Simulation summary

wurtzite GaN (P63mc), Be on Ga's site next to a vacancy of Ga, charge -2, spin 1, about C1 symmetry, nucleus: Ga with 4 N at 1.93 to 1.97 Å, 1.93 Å from the atom with the most spin / r2SCAN on HSE06 geometries / nuclear quadrupole coupling constant (NQCC) of gallium-69 -11.8 MHz / spin density integrated over the atom's Voronoi cell -0.004 electrons